Simulation summary

Crystal, Symmetry, Functional, Remark, Result
tetragonal Bi1 Na2 O6 Ta1, P4/mmm, GGA-PBE, -, heat of formation -1.80 eV per atom
trigonal Ag1 Co1 Cu1, P3m1, GGA-PBEsol, not the ground state, mean atomic volume 13.0 Å^3/atom